DFT results

TM predicts that CaIn2Ge2 in P-3m1 has a density of states within about 0.4 eV of the Fermi level of 0.143 states/eV per atom.

rVV10 predicts that W3ReS4Se4 in Pmm2 has a density of states within about 0.4 eV of the Fermi level of 0.249 states/eV per atom, a spin polarisation near the Fermi level of 4.96 % and a largest spin moment on one atom of 0.196 μB.

r2SCAN gives hexagonal Y2Fe3Al in P6_3/mmc a density of states within about 0.4 eV of the Fermi level of 1.056 states/eV per atom, a spin polarisation near the Fermi level of -44.96 % and a largest spin moment on one atom of 2.636 μB.

HSE06 gives a neutral Ag-site vacancy (V_Ag) (site 5 of 7) in orthorhombic PtPdAg14 in Amm2 (32-atom cell) a density of states within about 0.4 eV of the Fermi level of 0.255 states/eV per atom.

LDA predicts that trigonal NbSnS2Se2 in P-3m1 has a density of states within about 0.4 eV of the Fermi level of 0.320 states/eV per atom.

HSE12s predicts that Pt-site Ga (Ga_Pt) in tetragonal Pt2Cu3 in P4_2/m (1 in 12) has a density of states within about 0.4 eV of the Fermi level of 0.284 states/eV per atom.

r2SCAN predicts that Si-site Ge (Ge_Si) (site 2 of 2) in monoclinic barium disilicide in C2/m (1 in 16) (remark: doubtful: the average over energy may be far from the value at the Fermi level itself, and can even change the other way) has a density of states within about 0.4 eV of the Fermi level of 0.358 states/eV per atom.

r2SCAN gives O-site N (N_O) (site 2 of 4) in triclinic InCuGa2O4 in P-1 (1 in 16) a density of states within about 0.4 eV of the Fermi level of 0.111 states/eV per atom.

OFR2 predicts that neutral interstitial La (La_i) in tetragonal BaLaBi in I4/mmm (30-atom cell) has a density of states within about 0.4 eV of the Fermi level of 1.078 states/eV per atom.

HSE06 gives Ti-site Hf (Hf_Ti) (next to 2 Ir and 6 Ru) in orthorhombic Ti6Ru5Ir in Immm (1 in 12) a density of states within about 0.4 eV of the Fermi level of 0.253 states/eV per atom.

LAK gives Co substituting for Rh in CrRh in P4/mmm (1 in 16) a density of states within about 0.4 eV of the Fermi level of 0.904 states/eV per atom.

SCAN+rVV10 gives a neutral Zn antisite on the Mg site (Zn_Mg) (site 1 of 3) in hexagonal Mg7Zn in P-6m2 (48-atom cell) (remark: doubtful) a density of states within about 0.4 eV of the Fermi level of 0.316 states/eV per atom.

r2SCAN gives Bi-site Sb (Sb_Bi) in trigonal Zr6Bi2As in P31m (1 in 6) a density of states within about 0.4 eV of the Fermi level of 0.773 states/eV per atom.

r2SCAN predicts that orthorhombic Mg2Pt4AlGa3 in Fmm2 has a density of states within about 0.4 eV of the Fermi level of 0.337 states/eV per atom and an energy of mixing from MgPt2Ga2 and MgPt2Al2 in the Pmmn structure of -0.013 meV/atom.

SOGGA predicts that cubic HfTiMoNi in F-43m has a density of states within about 0.4 eV of the Fermi level of 0.658 states/eV per atom.

r2SCAN+rVV10 predicts that monoclinic CoPtGe2 in P2_1/m has a density of states within about 0.4 eV of the Fermi level of 0.267 states/eV per atom.

r2SCAN predicts that Ga-site Si (Si_Ga) (12-fold site) in orthorhombic ScPt2Ga7 in Fmmm (1 in 21) has a density of states within about 0.4 eV of the Fermi level of 0.259 states/eV per atom.

HSE06 predicts that a neutral Sn-site vacancy (V_Sn) in hexagonal Ba5Ga2Al3Sn in P-6m2 (44-atom cell) (remark: doubtful) has a density of states within about 0.4 eV of the Fermi level of 0.271 states/eV per atom.

HSE06 gives monoclinic PdAgF4 in P2_1/c (remark: doubtful: a missing or small moment may come from starting with too little spin, or none) a density of states within about 0.4 eV of the Fermi level of 0.168 states/eV per atom.

r2SCAN+D3(BJ) gives monoclinic AgSbSe3 in C2/m a density of states within about 0.4 eV of the Fermi level of 0.419 states/eV per atom.

rev-vdW-DF2 gives Hf-site Ta (Ta_Hf) (site 1 of 2) in monoclinic Hf2TiNbSi8 in Pm (1 in 4) a density of states within about 0.4 eV of the Fermi level of 0.384 states/eV per atom.

r2SCAN+D3(BJ) predicts that 1T-silicon ditelluride has a density of states within about 0.4 eV of the Fermi level of 0.384 states/eV per atom.

HSE06 gives a neutral Au-site vacancy (V_Au) (next to 6 Bi and 2 Rh) in monoclinic RhAu2Bi4 in C2/m (28-atom cell) a density of states within about 0.4 eV of the Fermi level of 0.404 states/eV per atom.

r2SCAN predicts that B2 PtAl in Pm-3m (remark: doubtful) has a density of states within about 0.4 eV of the Fermi level of 0.326 states/eV per atom.

LDA gives Ga-site Ge (Ge_Ga) (next to 12 Ga) in cubic AgGa7 in Fm-3m (1 in 28) (remark: doubtful) a density of states within about 0.4 eV of the Fermi level of 0.426 states/eV per atom.

rSCAN gives AlB2-type vanadium diboride a density of states within about 0.4 eV of the Fermi level of 0.375 states/eV per atom.

rev-vdW-DF2 gives P-site Se (Se_P) (next to 3 Nb and 3 Ti) in trigonal TiNb3C2P2 in P3m1 (1 in 8) a density of states within about 0.4 eV of the Fermi level of 0.314 states/eV per atom.

OFR2 predicts that La-site Y (Y_La) in hexagonal La3IrIn3Sn2 in P-62m (11.1% Y) has a density of states within about 0.4 eV of the Fermi level of 0.404 states/eV per atom.

PBEsol predicts that Y6PbGe3Si4 in P1 has a density of states within about 0.4 eV of the Fermi level of 0.435 states/eV per atom and an energy of mixing from Y3Ge2Si2 and Y3Pb2Si2 in the C2/m structure of 16.39 meV/atom.

PBEsol predicts that a neutral F-site vacancy (V_F) (6-fold site) in tetragonal rubidium copper trifluoride in P4/mbm (30-atom cell) (remark: doubtful: it relaxed to a cell whose proportions differ from the given one's by over 8%) has a density of states within about 0.4 eV of the Fermi level of 0.317 states/eV per atom.

HSE06 predicts that Ga substituting for Al in Ti3AlC in Pm-3m (1 in 8) has a density of states within about 0.4 eV of the Fermi level of 0.446 states/eV per atom.

r2SCAN+rVV10 predicts that Mn substituting for Cu in LaCu2Sb2S2O4 in Fmmm (1 in 6) has a density of states within about 0.4 eV of the Fermi level of 0.265 states/eV per atom, a spin polarisation near the Fermi level of 41.04 %, a net spin moment of the cell of 3.066 μB and a largest spin moment on one atom of 3.831 μB.